DFT-PBEsol gives AuAgIn3Sn in Pmm2 an average volume per atom of 23.8 Å3/atom.
DFT-HSE06 gives ZrPtSn in F-43m (+3% uniaxial deformation along [001]) an average volume per atom of 21.7 Å3/atom.
PET-OMat-S (machine-learned potential) gives BeCN2 in I-4m2 (-1% uniaxial deformation along [001]) an average volume per atom of 9.6 Å3/atom.
DFT-PBEsol gives Ni2Co3 in R-3m an average volume per atom of 10.4 Å3/atom.
GAM predicts that RbAg2Cl3 in Immm has an average volume per atom of 29.0 Å3/atom.
TM predicts that Nb5Mo in Cmmm has an average volume per atom of 17.4 Å3/atom.
DFT-PBEsol gives manganese(II) hexafluorotitanate in R-3 an average volume per atom of 14.5 Å3/atom.
N12 gives V2FeNi9 in Immm an average volume per atom of 10.7 Å3/atom.